Computed values

formula & space group & system & functional & density of states within about 0.4 eV of the Fermi energy [states/eV per atom] \\
\hline
Zn$_{2}$C & Pnnm & Pt$_{\mathrm{Zn}}$, 1 in 16 & r²SCAN & 0.131 \\